First-principles data

La(Ba) (next to 4 Cl and 2 Si) in monoclinic Ba4SiCl4 (space group #12) (on 1 of 12 sublattice sites) was studied in r2SCAN+D4 (remark: doubtful), where its substitution energy equals 0.31 eV.
Within optB88-vdW, Sn(Ge) in monoclinic NaGeSbO5 (space group #15) (on 1 of 6 sublattice sites) (remark: doubtful: it includes the strain energy of another functional's geometry) is found to have a substitution energy of 0.96 eV.
Within HSE06 hybrid DFT, Mo substituting for Ta in TaIrSi (space group Pnma) (1 in 8) is found to have a substitution energy of 1.17 eV.
Within PET-OMat-S (machine-learned potential), Si substituting for Sn (next to 2 Ge and 2 Sn) in Sn2Ge3 (space group C2) (1 in 12) is found to have a substitution energy of 0.22 eV.
Within MACE-MPA-0 (machine-learned potential), Cl(O) (next to 1 Ge) in tetragonal MgBa2Ge2O7 (space group #113) (on 1 of 14 sublattice sites) is found to have a substitution energy of 2.25 eV.
Within SevenNet-l3i5 (machine-learned potential), Si substituting for N (site 3 of 4) in Y6ScInN8 (space group P2/m) (1 in 16) is found to have a substitution energy of 3.69 eV.
Within GGA-PBEsol, Ge(In) (6-fold site) in monoclinic MgCdIn4O8 (magnesium cadmium indium oxide) (space group #12) (on 1 of 8 sublattice sites) is found to have a substitution energy of 0.17 eV.
Ga(In) (site 2 of 3) in orthorhombic Cu4In3Sn intermetallic (space group #25) (on 1 of 12 sublattice sites) was studied in PET-OMAD-S (machine-learned potential), where its substitution energy equals 0.02 eV.
Ti(Nb) (site 2 of 4) in triclinic VNb4O12 (vanadium niobium oxide) (space group #1) (on 1 of 8 sublattice sites) was studied in GGA-PBEsol, where its substitution energy equals -0.69 eV.
Within TM, Cu(Ca) in tetragonal Sr4CaO5 (strontium calcium oxide) (space group #87) (on 1 of 4 sublattice sites) (remark: doubtful: it includes the strain energy of another functional's geometry) is found to have a substitution energy of 6.08 eV.
Within r2SCAN+SOC, Ge(Al) (site 4 of 4) in trigonal CaMg3Al8 intermetallic (space group #156) (on 1 of 24 sublattice sites) (remark: doubtful: it includes the strain energy of another functional's geometry) is found to have a substitution energy of 0.06 eV.
Si substituting for As (site 4 of 4) in InGa6As7 (space group Imm2) (1 in 14) was studied in MACE-MPA-0 (machine-learned potential), where its substitution energy equals 0.98 eV.
Cl(O) (next to 1 Cd, 2 Mg and 1 Sn) in orthorhombic Mg3CdSn2O8 (magnesium cadmium tin oxide) (space group #44) (on 1 of 16 sublattice sites) was studied in r2SCAN meta-GGA, where its substitution energy equals 3.23 eV.
Sb(Ti) in ZrGa2-type Al2Ti (on 1 of 12 sublattice sites) was studied in r2SCAN meta-GGA, where its substitution energy equals 3.00 eV.
Within r2SCAN meta-GGA, Zr substituting for Mo (6-fold site) in Mo5Si3 (space group C2/c) (1 in 20) is found to have a substitution energy of 0.14 eV.
Within r2SCAN+rVV10, As(N) in rhombohedral MnCN2 (space group #166) (on 1 of 16 sublattice sites) is found to have a substitution energy of 3.54 eV.
Sb(Ru) in B2 RuV (on 1 of 16 sublattice sites) was studied in SOGGA11 (remark: doubtful: it includes the strain energy of another functional's geometry), where its substitution energy equals 1.42 eV.
Within GGA-PBEsol, Sn(In) (site 1 of 6) in trigonal In3AlN4 (indium aluminum nitride) (space group #156) (on 1 of 18 sublattice sites) is found to have a substitution energy of 0.14 eV.
Within BEEF-vdW, Cd substituting for V in V2Cl3Br3 (space group P-62m) (1 in 6) (remark: doubtful: it includes the strain energy of another functional's geometry) is found to have a substitution energy of 1.43 eV.
Within HSE06+D3(BJ), Sb(S) (site 3 of 3) in trigonal Sn3HfS3Se5 (space group #156) (on 1 of 9 sublattice sites) (remark: doubtful: it includes the strain energy of another functional's geometry) is found to have a substitution energy of 2.42 eV.
Ag(Pd) in rhombohedral Mg4Pd3 intermetallic (space group #148) (on 1 of 12 sublattice sites) was studied in GGA-PBEsol, where its substitution energy equals 0.89 eV.
Within MS-B86bl, Sn(Al) in trigonal Co2AlSi2 (cobalt aluminum silicide) (space group #164) (on 1 of 9 sublattice sites) (remark: doubtful: it includes the strain energy of another functional's geometry) is found to have a substitution energy of 1.95 eV.
Within r2SCAN meta-GGA, Br(S) in a sheet of TaS2 (tantalum sulfide) (on 1 of 24 sublattice sites) (remark: doubtful) is found to have a substitution energy of -0.30 eV.
Hg(In) in hexagonal Cu3In intermetallic (space group #194) (on 1 of 6 sublattice sites) was studied in MACE-MPA-0 (machine-learned potential), where its substitution energy equals 0.48 eV.
Within GGA-PBEsol, Sb(S) (3-fold site) in monoclinic Cs2PbZn2S4 (cesium lead zinc sulfide) (space group #12) (on 1 of 12 sublattice sites) is found to have a substitution energy of 2.53 eV.
Bi(Sb) (site 2 of 4) in rhombohedral Ga2In3PSb4 (space group #160) (on 1 of 16 sublattice sites) was studied in N12 (remark: doubtful: it includes the strain energy of another functional's geometry), where its substitution energy equals 0.37 eV.
Within GGA-PBEsol, Cd substituting for Ta in M-YTaO4 (space group C2/c) (1 in 4) is found to have a substitution energy of 12.10 eV.
As(S) (site 1 of 3) in monoclinic Ga2S3 (on 1 of 24 sublattice sites) was studied in PET-OMat-S+D3(BJ) (machine-learned potential), where its substitution energy equals 2.00 eV.
Within GGA-PBEsol, P(Te) in trigonal Pd2BiTe3 (palladium bismuth telluride) (space group #164) (on 1 of 18 sublattice sites) is found to have a substitution energy of 0.67 eV.
Within r2SCAN+rVV10, N substituting for S (4-fold site) in BaCo2S3 (space group Cmcm) (1 in 12) (remark: doubtful: it includes the strain energy of another functional's geometry) is found to have a substitution energy of 1.47 eV.
As(O) (site 1 of 2) in monoclinic Sn3O4 (tin oxide) (space group #14) (on 1 of 16 sublattice sites) was studied in rVV10, where its substitution energy equals 5.16 eV.
Br(Te) in orthorhombic Sc7Te (scandium telluride) (space group #63) (on 1 of 4 sublattice sites) was studied in SevenNet-l3i5 (machine-learned potential), where its substitution energy equals 0.62 eV.